Simulation summary

Crystal; Symmetry; System; Method; Remark; Result
Si_Sn point defect in unsupported puckered 2D SnS; -; -; HSE; "the same atoms are lower as another defect; a lower bound, as the guest's own compounds aren't counted; not checked against measurements"; "formation energy at q = 0 under tin-rich conditions with diamond-cubic silicon as the Si source 0.79 eV; formation energy at q = 0 under sulfur-rich conditions with diamond-cubic silicon as the Si source -0.02 eV"
atomic O adsorbed on Si-terminated Mo3Si(110) precovered with 14.8 Si per nm²; -; in-plane cell area 1.35 nm²; rev-vdW-DF2; "the surface itself rearranges; the layer has a lower arrangement that the search missed"; nearest-neighbour O_ads–Si_surf distance 1.68 Å
clean wurtzite ZnO(10-10) slab; -; ordered monolayer of the thiol C6HF5S (R-SH → RS* + H*, R = pentafluorophenyl, H* on a surface anion); optB88-vdW on rev-vdW-DF2 geometries; "not checked against measurements; a small difference, which magnifies errors"; "ΔE_rxn per additional molecule for a coverage change from 2.39 to 2.98 nm⁻² (exothermic if negative) -2.6 eV; ΔE_rxn per additional molecule for a coverage change from 2.98 to 3.98 nm⁻² (exothermic if negative) -2.1 eV"
In-Ga-Zn oxide (amorphous, 1:4:1 metal atomic ratio); -; "In atom (bonded to 6 O; 3.59 Å from the defect) at interstitial H (charge -1; as a hydroxyl; nearest metals Ga at 2.5 Å, In at 2.7 Å, In at 2.8 Å, In at 3.2 Å and Ga at 3.2 Å)"; r²SCAN; "not checked against measurements; a learned potential made the glass; metals trap two of the electrons, and in HSE06 such forms are almost never as stable as charge +1; without the cell's charged background, about 0.2 eV higher per unit of positive charge; with the core hole its sign may differ"; "initial-state In 1s core-level binding energy shift relative to the In average in the defect-free film -0.13 eV; initial-state In 1s core-level shift (CLS) from the same atom's binding energy in the pristine structure -0.03 eV"
hydroxylated MgO(111), with 13.1 bridging OH per nm²; -; "Mg atom (in C5H5MgO3; bonded to C, and to 3 O of the surface) of the adsorbed product of the step O-Mg(C5H5)* + O3 → O-Mg(C5H5O3)* (earlier: MgCp2 binds at O-H and loses Cp as CpH), coverage 1.09 per nm²"; r2SCAN on r2SCAN+rVV10 geometries; the product may have lower forms; "Bader atomic charge q(Mg) in the electronic ground state 1.62 e; atoms-in-molecules (AIM) charge on Mg with the core vacancy present and its charge counted 2.10 e; adsorbate's uptake of Bader electrons in response to core ionisation (overstates the charge transfer) 0.24"
the aqueous cleavage of the W-O bond of WO2(OH)-OWO2OH (a cluster model of WO3) by OH⁻; -; 3 further explicit waters, etchant at 1 mol/L, hydrolysis; ωB97M-V/C-PCM//B3LYP-D4; "this method missed its lab check; includes the metal's uptake of water; the metal may hold too few waters; forms with a further bridge, which can be much lower, were left out"; ΔGPC relative to isolated reactants (T = 25 °C) -130.2 kJ mol⁻¹
stibnite Sb2S3; -; point defect Zn_Sb, 4c Wyckoff site, 6 S neighbors at an average of 2.84 Å, chemical potentials referenced to the elemental phases (Δμi = 0); HSE; not checked against measurements; "E_form (EF at midgap) -0.64 eV; equilibrium charge state for a mid-gap Fermi level -1 e; defect formation energy ΔHD,q (q = +1, EF = EV) -0.94 eV; defect formation energy ΔHD,q (q = -1, EF = EV) 0.28 eV"
amorphous Ga-Zn mixed oxide with a molar Ga-to-Zn ratio of 1:1; -; "Ga atom (bonded to 4 O; 3.31 Å from the defect) at an O vacancy (charge +2; the missing O was bonded to 2 Ga and 1 Zn; nearest metals Zn at 1.5 Å, Ga at 2.1 Å, Ga at 2.9 Å, Zn at 3.1 Å and Ga at 3.3 Å)"; r²SCAN; "such values missed their lab check; a learned potential made the glass; includes a lasting rearrangement of the glass; the sign means little, as η is near 1"; "nuclear quadrupole coupling constant C_Q of ⁷¹Ga 12.2 MHz; η (EFG) 0.91"
amorphous In-Zn mixed oxide with a molar In-to-Zn ratio of 2:1; -; "In atom (with a share of the trapped electrons; neighbours O at 2.14, 2.18, 2.21 and 2.33 Å; nearest metal In at 2.94 Å; 1.91 Å from the defect) at an O vacancy (charge 0; the missing O was bonded to 2 In and 1 Zn; nearest metals In at 1.5 Å, In at 1.9 Å, Zn at 2.1 Å, Zn at 3.6 Å and In at 3.6 Å)"; LAK ΔSCF on r2SCAN geometries; "not checked against measurements; a learned potential made the glass; includes a lasting rearrangement of the glass"; In 3d XPS binding energy shift vs. the mean over In atoms in the defect-free film -0.49 eV
layered hexagonal (held flat) ZnO with Li on 25% of the cation sites and In on 25% of the cation sites; -; stress-free, one quasi-random Zn24Li12In12O48 cell; LDA; not checked against measurements; total energy relative to the wurtzite structure 44.8 meV per formula unit
pre-reaction complex of the gas-phase protolysis Si(OCH3)3(OH) + H2O → Si(OCH3)2(OH)2 + CH3OH; -; singlet spin state; PW6B95-D3(BJ)//ωB97X-D3(BJ); not checked against measurements; 298 K enthalpy referenced to the isolated reactants -28.1 kJ mol⁻¹
MoN; Pnma; point defect Hf_Mo; PBEsol on r2SCAN geometries; "not checked against measurements; the perfect host can distort, which makes this less sure"; solution energy of Hf relative to bulk Hf and bulk Mo -2.02 eV
the aqueous cleavage of the Si-Ge bond of SiH2(OH)-GeH3 (a cluster model of SiGe) by OH⁻ with N(CH3)4⁺; -; 3 further explicit waters, etchant at 1 mol/L, its parts already together, associative path; ωB97M-V/C-PCM//B3LYP-D4; "this method missed its lab check; ωB97M-V's barriers for Ge and SiGe are far above those from measured etch rates"; "overall free-energy barrier ΔG‡ (25 °C, largest climb from the reactants or any earlier minimum) 53.4 kJ mol⁻¹; log10 of the reaction rate per bond in 1/s from the Eyring equation at 25 °C with the preassociated etchant complex at 1 M 3.4"
amorphous In-Zn mixed oxide with a molar In-to-Zn ratio of 1:3; -; "H atom (neighbours Zn at 1.63 Å (which has 4 O), Zn at 1.71 Å (4 O); nearest O at 2.35 and 2.51 Å) at an O vacancy with one H 2.1 Å away (charge -1; as H on metal; the missing O was bonded to 2 In and 2 Zn; the metals nearest to the vacant site are Zn at 1.7 Å, In at 2.0 Å, Zn at 2.3 Å, In at 2.6 Å and Zn at 2.6 Å)"; r²SCAN; "such values missed their lab check, which had only other elements; a learned potential made the glass; it may ionize in a larger cell; metals trap two of the electrons, and in HSE06 such forms are almost never as stable as charge +1"; "electric quadrupole coupling constant C_Q of the ²H nucleus 0.088 MHz; η (EFG) 0.09"
the gas-phase abstraction Rh(EtCp)(chd) + H → Rh(cyclo[CH2CHCHCHCHCH])(EtCp) + H2; -; chd: 1,3-cyclohexadiene; ωB97X-D3(BJ); -; "charge on Rh in the first product from Hirshfeld population analysis 0.30 e; new H-H bond length (product 2) 0.76 Å; Mayer bond index for the second product's new H-H bond 1.00"
reaction Hf(CH3O)(MeCp)2(NH2)* + H* → Hf(MeCp)2(NH2)* + CH3OH* on Hf/N-terminated HfN(100); -; -; harmonic transition-state theory on rev-vdW-DF2; "this method missed its lab check on barriers; the barrier may be too low, as DFT didn't follow the whole path; the barrier may be far too high, as the path may not begin at the reactant's lowest pose"; "log10 of the forward rate constant in s⁻¹ at 200 °C, per site at unit coverages -20.1; log10 of the forward rate constant in s⁻¹ at 300 °C, per site at unit coverages -14.2; log10 of the forward rate constant in s⁻¹ at 400 °C, per site at unit coverages -10.1; log10 of the reverse reaction rate per site in s⁻¹ at unit coverages and 300 °C 2.3"
an As vacancy near the interface of pseudomorphic In0.5Al0.5As on In0.5Ga0.5As(001); -; 6.6 Å into the In0.5Ga0.5As from interface 1, at a site bonded to 2 Ga + 2 In; HSE; "one site in one model; the defect moves or rebonds away from this site; not converged with the cell's size; this method missed its lab check"; defect effective U parameter centered on charge state -2 -0.18 eV
amorphous In-Ga mixed oxide with a molar In-to-Ga ratio of 1:5; -; "O atom (neighbours Ga at 1.86 Å (which has 4 O), Ga at 1.93 Å (5 O), In at 2.06 Å (5 O); 3.76 Å from the defect) at an O vacancy (charge 0; the missing O was bonded to 3 Ga; nearest metals Ga at 1.5 Å, Ga at 1.6 Å, Ga at 2.3 Å, In at 3.5 Å and Ga at 3.7 Å)"; r2SCAN with a full core hole; "such values missed their lab check; a learned potential made the glass"; "O K-edge absorption onset shift relative to the same atom without the defect -0.28 eV; defect-induced shift of the same atom's O K-edge absorption centroid 0.11 eV"
TaC; Fm-3m; free-standing 0.45 nm thick (100) film, 2 atomic layers; PBEsol + non-self-consistent spin-orbit coupling on rescaled r2SCAN geometries; -; N(EF) 0.402 states/(eV atom)
(H2)_i in amorphous In–Ga–Zn–O (In:Ga:Zn = 1:1:2); -; void-adjacent site average; DD-PBE0 + transition-state theory with r2SCAN prefactors; "a learned potential made the glass; not checked against measurements"; log10 k for the minimum-barrier hop of H2 to a new site (k in s⁻¹), q = 0, at 100 °C -0.1
single adatom of Ta at a step of type A (square microfacet) on Pt(111); -; -; transition-state theory on RPBE with PBEsol's prefactor; "the same calculation in r2SCAN+rVV10 missed its lab check on barriers; the adatom is metastable, as it's lower once it enters or rearranges the surface"; "per-path rate constant for hopping along the foot of the step at 25 °C 0.00032 s⁻¹; per-path rate constant for hopping along the foot of the step at 100 °C 0.53 s⁻¹; per-path rate constant for hopping along the foot of the step at 250 °C 2500 s⁻¹; per-path rate constant for hopping along the foot of the step at 400 °C 270000 s⁻¹"
vitreous CaMgSi2O6; -; reaction Si-O + HF → Si-F + H-O of one molecule with one Si-O bond, at a representative 1.67 Å Si–O bond, with the attacked Si coordinated by 4 O, and the leaving O by 2 Si and 1 Ca at 88° and 111° to that bond; transition-state theory on r2SCAN+rVV10; "not checked against measurements; a learned potential made the glass; other bonds change too; the search is unsure in glasses with a metal; rough, as the saddle's unstable mode wasn't resolved; no tunnelling or back reaction"; "log₁₀ k_eff (effective rate per bond in s⁻¹, equilibrium with 1 bar gas, 400 °C) 1.5; log₁₀ k_eff (effective rate per bond in s⁻¹, equilibrium with 1 bar gas, 900 °C) 3.2"
wurtzite AlN; P63mc; O on N's site next to Ti on Al's site, charge +1, spin 1/2, about Cs symmetry, nucleus: Al with 4 N at 1.87 to 1.91 Å, 2.98 Å from the atom with the most spin, mean of 2 alike; HSE; the isotropic part lacks core polarization; "principal ²⁷Al hyperfine coupling of smallest magnitude 1.98 MHz; ²⁷Al principal hyperfine constant Aii (middle in magnitude) 2.18 MHz; principal ²⁷Al hyperfine coupling of largest magnitude 4.17 MHz"
beta-Ga2O3; -; point defect O_i, spin state with total moment 1 μB for defect charge -1 and 0 μB for defect charge -2, metastable form of the defect at charge -2; r2SCAN + one-dimensional multiphonon theory with HSE06 coupling; "one charge is never the lowest (negative U); a lower electronic state was found; the carrier changes its orbital on the way; the host also self-traps holes; from an extrapolated curve; other routes probably dominate; near or past the s-wave limit, so it only shows fast capture; such values missed their lab check badly, and real capture can be far faster"; direct nonradiative multiphonon hole capture cross section at room temperature, initial charge state -2 4e-14 cm²